{"compound": "ReSTe", "space_group": "P63mc", "method": "r²SCAN+D3(BJ)", "average DOS within approximately ±0.2 eV of the Fermi level [states/eV per atom]": 0.764, "shear modulus (VRH average) [GPa]": 26.75, "Young's modulus (Voigt–Reuss–Hill average) [GPa]": 67.89, "single-crystal elastic constant C11 [GPa]": 117.0, "single-crystal elastic constant C12 [GPa]": 25.95, "single-crystal elastic constant C13 [GPa]": 29.34}
{"compound": "Bi3Se4", "space_group": "R-3m", "system": "(0001) plane strained biaxially by -3%, remaining dimensions unchanged", "method": "TPSS", "average DOS within approximately ±0.2 eV of the Fermi level [states/eV per atom]": 0.431}